DFT (PBEsol) predicts that ScHf2Fe9 (space group R-3m) has a lattice constant a of 4.792 Å, a lattice constant c of 23.35 Å, a density of 9.704 g/cm³, a mean distance to the nearest neighbour of 2.469 Å, a shortest distance from Hf to its first shell of neighbours of 2.747 Å and a longest distance from Hf to its first shell of neighbours of 3.298 Å.
HSE06+D3 gives InAl3S4 (space group P6_3mc, hexagonal) ((0001) plane strained biaxially by +3%) a lattice constant a of 3.731 Å, a lattice constant c of 32.11 Å, a density of 2.779 g/cm³, a mean distance to the nearest neighbour of 2.389 Å, a shortest distance from Al to its first shell of neighbours of 2.353 Å and a longest distance from Al to its first shell of neighbours of 2.575 Å.
DFT (r2SCAN) predicts that HfTa2VC3 (space group R3m) (-1% biaxial strain in the (0001) plane) has a lattice constant a of 3.088 Å, a lattice constant c of 30.56 Å, a density of 12.38 g/cm³, a mean distance to the nearest neighbour of 2.161 Å, a shortest distance from Ta to its first shell of neighbours of 2.187 Å and a longest distance from Ta to its first shell of neighbours of 2.279 Å.
r2SCAN+rVV10 predicts that VSn4S8Se2 (space group P3m1) has a lattice constant a of 3.633 Å, a lattice constant c of 29.82 Å, a density of 4.580 g/cm³ and a mean distance to the nearest neighbour of 2.552 Å.
DFT (r2SCAN) predicts that Ti5ZnGa2 (space group I4/mmm, tetragonal) has a lattice constant a of 4.003 Å, a lattice constant c of 15.82 Å, a density of 5.820 g/cm³ and a mean distance to the nearest neighbour of 2.790 Å.
DFT (r2SCAN) predicts that VPt4Si5 (space group P3m1, trigonal) has a lattice constant a of 3.933 Å, a lattice constant c of 12.02 Å, a density of 10.02 g/cm³ and a mean distance to the nearest neighbour of 2.449 Å.
DFT (r2SCAN) predicts that Ge5Si5C4 (space group R3m) (at 8 GPa) has a lattice constant a of 3.327 Å, a lattice constant c of 62.27 Å, a density of 4.603 g/cm³, a mean distance to the nearest neighbour of 2.004 Å, a shortest distance from Ge to its first shell of neighbours of 1.949 Å and a longest distance from Ge to its first shell of neighbours of 2.331 Å.
DFT (r2SCAN) gives Ti2CrIr2CuGa2 (space group P-4m2, tetragonal) (P-4m2 ordering, 33% unlike pairs) a lattice constant a of 4.163 Å, a lattice constant c of 6.375 Å, a density of 11.05 g/cm³ and a mean distance to the nearest neighbour of 2.580 Å.
DFT (r2SCAN) gives Ta2Ir5Co (space group Amm2) (-0.5% biaxial strain in the (001) plane) a lattice constant a of 4.395 Å, a lattice constant b of 5.483 Å, a lattice constant c of 9.537 Å, a density of 19.97 g/cm³, a mean distance to the nearest neighbour of 2.682 Å and a shortest distance from Co to its first shell of neighbours of 2.669 Å.
hybrid DFT (HSE06) gives Cs2AuH5 (space group I4mm, tetragonal) a lattice constant a of 6.316 Å, a lattice constant c of 9.470 Å, a density of 4.113 g/cm³, a mean distance to the nearest neighbour of 2.059 Å, a shortest distance from Cs to its first shell of neighbours of 3.174 Å and a longest distance from Cs to its first shell of neighbours of 3.342 Å.
DFT (PBEsol) gives Ni12Ag3Sn (space group P4/mmm, tetragonal) a lattice constant a of 3.648 Å, a lattice constant c of 14.47 Å, a density of 9.888 g/cm³ and a mean distance to the nearest neighbour of 2.564 Å.
r2SCAN+D3(BJ) gives HfZrI4Cl2 (space group C2) a lattice constant a of 7.284 Å, a lattice constant b of 12.40 Å, a lattice constant c of 6.285 Å, a density of 4.963 g/cm³, a mean distance to the nearest neighbour of 2.705 Å and a β of the conventional cell of 90.27 °.